Calculated properties

1. thallium copper selenide TlCu2Se2 (I4/mmm): r2SCAN meta-GGA electron occupation of the 6s subshell per thallium atom 1.9, thallium 6s band centre (filled states only, Fermi level at zero) -5.14 eV, electron occupation of the 6p subshell per thallium atom 1.0, electron occupation of the 3d subshell per copper atom 9.7, copper 3d band centre (filled states only, Fermi level at zero) -2.47 eV, electron occupation of the 4p subshell per selenium atom 4.7
2. Hf-Zr-Fe compound Hf2ZrFe9 (R-3m): r2SCAN meta-GGA incompressibility 160 GPa
3. sodium indium uranium iodide NaIn2UI6 (R3): r²SCAN+U shifted to the HSE06 gap long-wavelength refractive index 2.09, clamped-ion dielectric permittivity ε(∞) 4.36, n at 589 nm 2.21, optical birefringence (λ → ∞) 0.031, double refraction for 589 nm light 0.041, Vd 11
4. strontium iron cobalt silicide SrFeCoSi2 (I-4m2): r2SCAN meta-GGA unscreened plasma energy of the conduction electrons 2.88 eV, lowest bare plasma energy over all polarisations 2.79 eV, energy of the lowest-lying plasmon 15.60 eV, αs (opaque sample) 54 %, visible light transmittance of a 10 nm film 35 %, energy width ΔE of the hyperbolic window 0.00 eV
5. Y-Ag-Al compound Y2AgAl (P4/mmm): r2SCAN meta-GGA Y–Ag nearest-neighbor distance 3.13 Å, Y–Al nearest-neighbor distance 3.15 Å
6. C13H10CdCl2N6 (P-1): r²SCAN+rVV10 shifted to the HSE06 gap long-wavelength refractive index 1.83, clamped-ion dielectric permittivity ε(∞) 3.37, n at 589 nm 1.89, optical birefringence (λ → ∞) 0.409, double refraction for 589 nm light 0.463, Vd 18
7. Li2ZnGeS4 (Pc): r2SCAN meta-GGA computed hydrostatic deformation potential of the lowest direct gap (dE/d ln V) -0.19 eV, bulk modulus B 45.2 GPa
8. LaMnRuAs2 (I-4m2): r²SCAN+SOC MAE/V 0.49 MJ/m³, anisotropy energy E_ani 0.30 meV per magnetic atom
9. copper cobalt selenide CuCo2Se4 (C2/m): r2SCAN meta-GGA N_3d(EF) of Cu in states/(eV·Cu atom) 0.29, N_3d(EF) of Co in states/(eV·Co atom) 0.43, N_4p(EF) of Se in states/(eV·Se atom) 0.40
10. C10H6Br2Cl2CuI2N2 (C2/c): r²SCAN+rVV10 computed direct band gap 1.24 eV, computed band gap with SOC 1.08 eV
11. Sr-Co-Ga compound SrCo2Ga5 (Immm): r2SCAN meta-GGA average volume per atom 17.4 Å³ per atom
12. potassium niobium arsenide K6NbAs4 (P63mc): r²SCAN+rVV10 computed VBM–CBM gap 0.00 eV
13. barium copper sulfide BaCu3S3 (Pm-3n): r2SCAN meta-GGA interband part of Im ε(ω) at a photon energy of 0.5 eV 22, interband part of Im ε(ω) at a photon energy of 0.75 eV 15, interband part of Im ε(ω) at a photon energy of 1 eV 4.2, interband part of Im ε(ω) at a photon energy of 1.25 eV 2.2, interband part of Im ε(ω) at a photon energy of 1.5 eV 0.98, interband part of Im ε(ω) at a photon energy of 2 eV 0.33
14. sodium palladium chromium selenide Na3PdCr2Se6 (C2/m): r2SCAN meta-GGA electron band mass 1.10 m0
15. Fe2Pd6Zn (Fmmm): r2SCAN meta-GGA computed VBM–CBM gap 0.00 eV
16. Ti2Pd8Zn (C2/m): r2SCAN meta-GGA average volume per atom 14.9 Å³ per atom
17. Th-Rh-Ga compound ThRhGa (P-62m): r2SCAN meta-GGA interband part of Im ε(ω) at a photon energy of 0.5 eV 78, interband part of Im ε(ω) at a photon energy of 0.75 eV 54, interband part of Im ε(ω) at a photon energy of 1 eV 38, interband part of Im ε(ω) at a photon energy of 1.25 eV 29, interband part of Im ε(ω) at a photon energy of 1.5 eV 27, interband part of Im ε(ω) at a photon energy of 2 eV 19
18. La-Mg-Pd-Ga compound LaMg2Pd2Ga2 (R-3m): r2SCAN meta-GGA real part of the relative permittivity at 633 nm -5.1, Im(ε) at 633 nm 8.0
19. BaSiSe3 (C2/m): HSE06 hybrid DFT computed VBM–CBM gap 2.98 eV
20. Y-Hf-Pd compound YHfPd6 (P4/mmm): r2SCAN meta-GGA absorption cross section per unit volume of a small sphere in water from 400 to 700 nm 7.0 μm²/μm³, absorption cross section per unit volume of a small sphere in water from 700 to 1350 nm 2.3 μm²/μm³
21. Ca-Ag-In compound CaAg4In2 (R-3m): r2SCAN meta-GGA reflectance (λ = 450 nm) 53 %, reflectance (λ = 550 nm) 78 %, reflectance (λ = 633 nm) 82 %, reflectance (λ = 650 nm) 82 %
22. bismuth magnesium zinc oxide BiMgZnO4 (Imma): r2SCAN meta-GGA Zn–O nearest-neighbor distance 2.01 Å, Mg–O nearest-neighbor distance 2.10 Å, Bi–O nearest-neighbor distance 2.20 Å
23. copper titanium oxide Cu3TiO4 (C2/m): r²SCAN+U incompressibility 108 GPa
24. Y3RhIr2ZnIn2 (Amm2): r2SCAN meta-GGA main component Vzz of the EFG tensor at In -3.24 ×10²¹ V/m², In-site field-gradient asymmetry parameter 0.04, magnitude of the In quadrupole coupling constant 60.4 MHz, In NQR frequency ν_NQR (highest line) 10.1 MHz
25. cesium copper plutonium oxide Cs2CuPu3O12 (P-1): r²SCAN+U electron occupation of the 5p subshell per cesium atom 5.9, centre of gravity of the occupied Cs 5p states with respect to the top of the valence band -7.13 eV, electron occupation of the 3d subshell per copper atom 9.1, centre of gravity of the occupied Cu 3d states with respect to the top of the valence band -2.29 eV, electron occupation of the 6d subshell per plutonium atom 1.6, centre of gravity of the occupied Pu 6d states with respect to the top of the valence band -3.91 eV
26. potassium sodium thallium iodide KNa3Tl2I6 (C2/m): r²SCAN+rVV10 average Bader volume of K 22.4 Å³, average Bader volume of Na 10.4 Å³, average Bader volume of Tl 33.5 Å³, average Bader volume of I 54.7 Å³
27. lithium neptunium chloride LiNp2Cl11 (Ibam): r²SCAN+rVV10 magnitude of the spin contribution to the neptunium magnetic moment in the presence of SOC 1.97 Bohr magnetons
28. Ba-Au-Al compound Ba6Au2Al (Fmmm): r²SCAN+rVV10 C11 35.0 GPa, C12 9.6 GPa, C13 13.3 GPa, C22 26.7 GPa, C23 9.6 GPa, C33 36.6 GPa
29. Ni5SiSb (P4/mmm): r2SCAN meta-GGA (remark: metallic, and in good metals electrons carry most of the heat) K/G 2.54, longitudinal elastic wave velocity (vl) 5.81 km s⁻¹, transverse elastic wave velocity vt 2.95 km s⁻¹, average acoustic velocity 3.31 km s⁻¹, Debye temperature θD 426 K, minimum phonon thermal conductivity 1.2 W m⁻¹ K⁻¹
30. LaY(AsO4)2 (I-4): r2SCAN meta-GGA average La Bader charge 2.28 e, average Y Bader charge 2.36 e, average As Bader charge 2.86 e, average O Bader charge -1.29 e
31. manganese cobalt gallium germanide Mn2Co4GaGe (R-3m): r2SCAN meta-GGA unscreened plasma energy of the conduction electrons 3.80 eV, energy of the lowest-lying plasmon 17.03 eV, αs (opaque sample) 49 %, visible light transmittance of a 10 nm film 23 %, energy width ΔE of the hyperbolic window 0.00 eV, average imaginary part of the interband relative permittivity (800–2500 nm) 20
32. strontium iridium nitride Sr2IrN (I-42d): r²SCAN+rVV10 average Sr Bader charge 1.09 e, average Ir Bader charge -0.84 e, average N Bader charge -1.34 e